Simulation summary

Cd4Mg2Se5Te (Cm, No. 8) / BLYP+D3(BJ) / mean electron mass 0.12 electron masses
hafnium zirconium selenide (HfZrSe4) (C2/m, No. 12) / DFT-HSE06 / theoretical smallest direct gap 1.047 eV
Mg2ZnIn (Cmmm) / DFT-r2SCAN / mean Fermi velocity 11.23 10⁵ m/s / Drude plasma energy (mean over directions) 8.806 eV / resistivity times mean free path, ρλ (mean over directions) 8.696 10⁻¹⁶ Ω m²
Cs3WO3F3 (R3, No. 146) / DFT-r2SCAN / lowest optical phonon at the zone centre (negative if imaginary) 40.07 cm⁻¹ / mean electronic relative permittivity 2.595 / long-wavelength refractive index (mean over directions) 1.611 / birefringence (extraordinary less ordinary index) -0.056
NbTa3 (P4/mmm) / DFT (LDA) / elastic Debye temperature 258.9 K [expt.: Nb0.25Ta0.75 (alloy, Im-3m): Debye temperature 260 K]
spinel CdIn2O4, -1% uniaxial strain along [001] / DFT-PBEsol / lowest optical phonon at the zone centre (negative if imaginary) 80.39 cm⁻¹
alpha-B, at 7.5 GPa / DFT-r2SCAN (remark: without LO-TO splitting) / top optical phonon 1235 cm⁻¹
MnRe3Ga4Si4 (I4mm), +3% uniaxial strain along [110], other dimensions held / mBJ / theoretical band gap 0.27 eV
B4N3As (P3m1, No. 156), +1.2% biaxial strain in the (0001) plane / DFT-PBEsol / density of states within about 0.2 eV of the Fermi level 0.175 states/eV per atom / mean in-plane stress, positive in tension 1.683 GPa
LiRbHgTe (F-43m) / TASK / onset of strong absorption (10 per μm) 3.340 eV / reflectance at 589 nm 18.08 % / refractive index at 589 nm 2.480 / extinction coefficient at 589 nm 0.000 / refractive index at 193 nm 1.411 / extinction coefficient at 193 nm 0.059
TlInSeI6 (I-4) / AM05 / mean electron mass 0.59 electron masses
CdRh2Al (Fm-3m) / DFT-PBEsol / elastic constant C44 82.26 GPa / Poisson's ratio (Hill average) 0.332 / longitudinal speed of sound in a polycrystal 5.371 km/s / transverse speed of sound in a polycrystal 2.692 km/s / elastic Debye temperature 367.9 K
Ta-V-Pd-Al compound TaVPd2Al2 (P-4m2, No. 115) / DFT-HSE06 / theoretical smallest direct gap 0.176 eV
Hf-Pd-Li-Ag compound Hf2Pd2LiAg (Amm2, No. 38) / DFT-r2SCAN (remark: without LO-TO splitting) / top optical phonon 464 cm⁻¹
RuWCN (Amm2, No. 38) / SevenNet-0 (machine-learned potential) / lowest optical phonon at the zone centre (negative if imaginary) -94.51 cm⁻¹
KRbH2F4 (I422, No. 97), at 8 GPa / DFT-r2SCAN / volume 12.1 Å³ per atom
InMoO4F (C2/m, No. 12), +3% uniaxial strain along [001], other dimensions held / DFT-PBEsol / lowest optical phonon at the zone centre (negative if imaginary) 33.65 cm⁻¹ / mean electronic relative permittivity 2.978 / long-wavelength refractive index (mean over directions) 1.726
lithium thallium sulfide (LiTlS) (P3m1, No. 156), +2.25% shear strain between [0001] and [1-100] / DFT-PBEsol / static permittivity 15.4
Pt-Pd-Mg compound PtPd2Mg (P4/mmm, No. 123) / DFT-r2SCAN / elastic constant C13 145.9 GPa / elastic constant C33 208.7 GPa / elastic constant C44 81.30 GPa / Poisson's ratio (Hill average) 0.351 / longitudinal speed of sound in a polycrystal 4.468 km/s / transverse speed of sound in a polycrystal 2.142 km/s
titanium tantalum nitride (Ti3TaN) (Pm-3m, No. 221) / rev-vdW-DF2 / energy of formation -0.79 eV per atom
cesium yttrium mercury fluoride (CsYHgF6) (P312, No. 149), +2% uniaxial strain along [0001], other dimensions held / DFT-r2SCAN / mean distance to the nearest neighbour 2.298 Å / shortest distance from Hg to its first shell of neighbours 2.319 Å / longest distance from Hg to its first shell of neighbours 2.319 Å
wurtz-kesterite Ag2ZnSiS4, +1.5% biaxial strain in the (010) plane / DFT-r2SCAN / volume 21.1 Å³ per atom
Ti-Cu-Al compound TiCu3Al2 (P4/mmm, No. 123) / DFT-r2SCAN / elastic constant C13 118.2 GPa / elastic constant C33 176.7 GPa / elastic constant C44 111.5 GPa / largest spin moment on one atom 0.719 μB / Poisson's ratio (Hill average) 0.279 / longitudinal speed of sound in a polycrystal 6.214 km/s
Mg-Y-Ir-Ga compound MgYIr2Ga2 (P-3m1, No. 164) / DFT-HSE06 / energy of formation -0.77 eV per atom